First-principles data

According to OFR2, a neutral Mg vacancy (7-fold site) in rhombohedral Ag2Mg4Pd [R-3m, no. 166] (28-atom cell, from the pure elements) (remark: doubtful: it includes the strain energy of another functional's geometry) has a defect formation enthalpy ΔHf of 1.78 eV.

According to r²SCAN, a neutral P vacancy in orthorhombic cobalt phosphosulfide [Pmn21, no. 31] (24-atom cell, from the pure elements) has a defect formation enthalpy ΔHf of 3.32 eV.

At the PBEsol level, a neutral Ga-on-Fe antisite in FeInGaO4 [Imma] (28-atom cell, from the pure elements) shows a defect formation enthalpy ΔHf of -0.85 eV.

At the PBEsol level, neutral O in an interstitial position in trigonal F6GaNiTl [P312, no. 149] (27-atom cell, from the pure elements) shows a defect formation enthalpy ΔHf of 1.90 eV.

According to r²SCAN+SOC, neutral Pd on the Nb site (site 2 of 4) in monoclinic IrNb4Pd3Si4 [Pm, no. 6] (24-atom cell, from the pure elements) (remark: doubtful: it includes the strain energy of another functional's geometry) has a defect formation enthalpy ΔHf of 0.98 eV.

At the PET-OMat-S (machine-learned potential) level, neutral Ni on the Zn site (site 3 of 3) in orthorhombic AuNi4Zn3 [Pmma, no. 51] (32-atom cell, from the pure elements) shows a defect formation enthalpy ΔHf of 0.72 eV.

According to r²SCAN, a neutral Al-on-Fe antisite in FeAlGe [I4mm] (27-atom cell, from the pure elements) has a defect formation enthalpy ΔHf of 2.38 eV.

According to PBEsol, a neutral Si vacancy in SrCaSi [F-43m] (24-atom cell, from the pure elements) has a defect formation enthalpy ΔHf of 1.65 eV.

According to r²SCAN+SOC, a neutral Zn vacancy (site 3 of 5) in tetragonal GaLa2Zn7 [P-4m2, no. 115] (30-atom cell, from the pure elements) (remark: doubtful: it includes the strain energy of another functional's geometry) has a defect formation enthalpy ΔHf of 0.94 eV.

At the r²SCAN+rVV10 level, neutral Cr on the In site in tetragonal Au6CrIn [P4/mmm, no. 123] (32-atom cell, from the pure elements) (remark: not the ground state) shows a defect formation enthalpy ΔHf of 0.30 eV.

According to r²SCAN+SOC, a neutral In vacancy (next to 4 In and 8 Ti) in tetragonal AgIn3Ti4 [I4/mmm, no. 139] (32-atom cell, from the pure elements) (remark: doubtful: it includes the strain energy of another functional's geometry) has a defect formation enthalpy ΔHf of 2.43 eV.

According to HSE06, neutral O in an interstitial position in trigonal AcHLiSb [P3m1, no. 156] (32-atom cell, from the pure elements) (remark: doubtful: it includes the strain energy of another functional's geometry) has a defect formation enthalpy ΔHf of -3.18 eV.

At the PET-MAD-S 1.6 (machine-learned potential) level, a neutral Ga vacancy (site 3 of 4) in orthorhombic ordered In0.125Ga0.875P [Amm2, no. 38] (32-atom cell, from the pure elements) shows a defect formation enthalpy ΔHf of 4.59 eV.

According to PET-MAD-S 1.6 (machine-learned potential), neutral Si on the Pd site (next to 4 Ge, 4 Ni, 4 Pd and 1 Si) in tetragonal ordered PdNiGe0.5Si0.5 [P4mm, no. 99] (24-atom cell, from the pure elements) has a defect formation enthalpy ΔHf of 2.34 eV.

At the HSE06 level, a neutral Co-on-Ti antisite in Ti2CoNi2Si4 [P-3m1] (36-atom cell, from the pure elements) (remark: doubtful: it includes the strain energy of another functional's geometry) shows a defect formation enthalpy ΔHf of 1.02 eV.

At the r²SCAN level, neutral Ca on the Mg site in tetragonal Bi2CaMgRb2 [P-4m2, no. 115] (24-atom cell, from the pure elements) shows a defect formation enthalpy ΔHf of -0.69 eV.

At the r²SCAN+SOC level, a neutral Ga vacancy (site 1 of 2) in CaGa4 [P-1] (25-atom cell, Ga-rich) (remark: doubtful: it includes the strain energy of another functional's geometry) shows a defect formation enthalpy ΔHf of 0.63 eV.

At the BEEF-vdW level, a neutral O vacancy (next to 1 Al, 1 Cu and 2 Ga) in orthorhombic ordered CuGa0.5Al0.5O2 [Pmma, no. 51] (32-atom cell, from the pure elements) (remark: doubtful: it includes the strain energy of another functional's geometry) shows a defect formation enthalpy ΔHf of 4.39 eV.

At the HSE06 level, neutral Ta on the Ni site in tetragonal NiTa [P4/mmm, no. 123] (32-atom cell, Ni-rich) (remark: doubtful: it includes the strain energy of another functional's geometry) shows a defect formation enthalpy ΔHf of 1.50 eV.

According to HSE06, a neutral N self-interstitial in monoclinic ordered Hf0.5Ti2.5VN2 [Pm, no. 6] (36-atom cell, from the pure elements) (remark: doubtful: it includes the strain energy of another functional's geometry) has a defect formation enthalpy ΔHf of -2.55 eV.

At the r²SCAN level, a neutral Ti vacancy in orthorhombic GeIrTi [Pnma, no. 62] (24-atom cell, from the pure elements) shows a defect formation enthalpy ΔHf of 2.54 eV.

At the r²SCAN level, a neutral Cd self-interstitial in tetragonal ordered Mg0.2Cd0.8S [I-4m2, no. 119] (30-atom cell, from the pure elements) shows a defect formation enthalpy ΔHf of 3.14 eV.

At the PBEsol level, a neutral H vacancy (site 4 of 4) in alpha′-aluminium hydride (72-atom cell, Al-rich) shows a defect formation enthalpy ΔHf of 1.29 eV.

According to PBEsol, a neutral S vacancy (site 2 of 2) in tetragonal ordered K0.5Na0.5LiS [P4mm, no. 99] (24-atom cell, from the pure elements) has a defect formation enthalpy ΔHf of 4.56 eV.